{"formula": "Al at the Σ9 (114)[1-10] symmetric tilt grain boundary in bcc W", "case": "substituting for W, 4.69 solute atoms per nm²", "xc": "PBEsol+SOC + Landauer transport", "remark": "the same calculation in r2SCAN missed its lab check on pure metals' clean boundaries; may not be converged", "impurity-induced excess boundary resistance (resistance × area) [fΩ m²]": 0.54, "ASR (area-specific resistance) [fΩ m²]": 2.14, "average probability of electron reflection [%]": 63.4, "Landauer G/A [×10¹⁵ S/m²]": 0.2958}
{"formula": "W substituting for Ru at the Σ7 (321)[-111] symmetric tilt grain boundary in CsCl-type RuAl", "case": "3.0 solute atoms per nm²", "xc": "LAK + Landauer transport", "remark": "the same calculation in r2SCAN missed its lab check on pure metals' clean boundaries; the solute changed the boundary's structure; may not be converged", "impurity-induced excess boundary resistance (resistance × area) [fΩ m²]": 0.49, "ASR (area-specific resistance) [fΩ m²]": 1.67, "average probability of electron reflection [%]": 69.5, "Landauer G/A [×10¹⁵ S/m²]": 0.4154}
{"formula": "Zn impurity in the coherent twin boundary (Σ3 [11̄0](111) symmetric tilt) of FCC Ir", "case": "substituted for Ir, areal solute concentration 3.12 atoms/nm²", "xc": "LAK + Landauer transport", "remark": "the same calculation in r2SCAN missed its lab check on pure metals' clean boundaries; may not be converged", "impurity-induced excess boundary resistance (resistance × area) [fΩ m²]": 0.267, "ASR (area-specific resistance) [fΩ m²]": 0.366, "average probability of electron reflection [%]": 40.5, "Landauer G/A [×10¹⁵ S/m²]": 1.105}
{"formula": "Ag-decorated (112̄1)[11̄00] symmetric tilt grain boundary in hcp Ru", "case": "substituted for Ru, areal solute concentration 2.39 atoms/nm²", "xc": "LAK + Landauer transport", "remark": "the same calculation in r2SCAN missed its lab check on pure metals' clean boundaries; may not be converged", "impurity-induced excess boundary resistance (resistance × area) [fΩ m²]": 0.117, "ASR (area-specific resistance) [fΩ m²]": 0.515, "average probability of electron reflection [%]": 44.7, "Landauer G/A [×10¹⁵ S/m²]": 0.8688}